Simulation summary

With r2SCAN+rVV10, we obtain for Pbca-ZrO2 (antipolar orthorhombic polymorph) (+3% biaxial strain relative to the polar phase's (101) plane, lowest-energy orientation for this phase) a mean atomic charge of Zr from Bader analysis of 2.69 e and a mean atomic charge of O from Bader analysis of -1.35 e.